Simulation summary

orthorhombic ZnPt₃O₆ (Cmmm), S(O), lattice site 8p, (x, y, z) = (0.21, 0.37, 0), equilibrated with the compound's predicted decomposition products; r2SCAN with HSE06 band edges; ΔHf (EF = E_VBM + Eg/2) 3.69 eV
orthorhombic BaTeS₃ (Pnma), Sᵢ, under the most favorable growth conditions for the defect; r2SCAN+rVV10 with HSE06 band edges (remark: further charges may be stable); ΔHf (EF = E_VBM + Eg/2) 0.89 eV
cubic La₃YO₆ (Ia-3), F(O), under the most favorable growth conditions for the defect; r2SCAN with HSE06 band edges (remark: further charges may be stable); ΔHf (EF = E_VBM + Eg/2) -1.51 eV
rhombohedral ordered Ga₀.₅Al₀.₅P (R3m), P(Ga), under the most favorable growth conditions for the defect; r2SCAN with HSE06 band edges; ΔHf (EF = E_VBM + Eg/2) 1.85 eV
skutterudite cobalt triarsenide (Im-3), Sn(As), under the most favorable growth conditions for the defect; r2SCAN with HSE06 band edges; ΔHf (EF = E_VBM + Eg/2) 0.04 eV
Sr7GeN6 (Pbcn), interstitial N, in equilibrium with the phases into which the crystal would decompose; r2SCAN with HSE06 band edges (remark: further charges may be stable); ΔHf (EF = E_VBM + Eg/2) 0.82 eV
matlockite-type neodymium oxide chloride, Mg(Nd), under the most favorable growth conditions for the defect; r2SCAN with HSE06 band edges (remark: further charges may be stable); ΔHf (EF = E_VBM + Eg/2) 0.50 eV
CdP2 (I4122), S on P's site, in the growth that favours it most; r2SCAN with HSE06 band edges; ΔHf (EF = E_VBM + Eg/2) 1.20 eV
P2TeS6 (R3), interstitial H, in the growth that favours it most; r2SCAN+rVV10 with HSE06 band edges (remark: further charges may be stable); ΔHf (EF = E_VBM + Eg/2) 1.03 eV
cubic ordered Hg₀.₂₅Cd₀.₇₅Se (P-43m), Li(Cd), under the most favorable growth conditions for the defect; r2SCAN+rVV10 with HSE06 band edges (remark: further charges may be stable); ΔHf (EF = E_VBM + Eg/2) 0.45 eV
CaAcAgTe3 (P21/m), Ac on Ca's site, in the growth that favours it most; r2SCAN+rVV10 with HSE06 band edges; ΔHf (EF = E_VBM + Eg/2) 0.29 eV
monoclinic AgZnInTe₃ (Cm), Li(Zn), under the most favorable growth conditions for the defect; r2SCAN+rVV10 with HSE06 band edges; ΔHf (EF = E_VBM + Eg/2) -0.03 eV
AgZnPO4 (P21/c), Ho on Ag's site, in the growth that favours it most; r2SCAN with HSE06 band edges (remark: further charges may be stable); ΔHf (EF = E_VBM + Eg/2) 3.60 eV
trigonal DyAl₃Cl₁₂ (P3₁12), Zr(Dy), under the most favorable growth conditions for the defect; r2SCAN+rVV10 with HSE06 band edges; ΔHf (EF = E_VBM + Eg/2) 0.53 eV
orthorhombic Ba₄B₂ON₄ (Cmce), C(N), under the most favorable growth conditions for the defect; r2SCAN with HSE06 band edges; ΔHf (EF = E_VBM + Eg/2) 1.36 eV
hafnon (hafnium(IV) silicate), Al(Si), under the most favorable growth conditions for the defect; r2SCAN with HSE06 band edges (remark: further charges may be stable); ΔHf (EF = E_VBM + Eg/2) -0.33 eV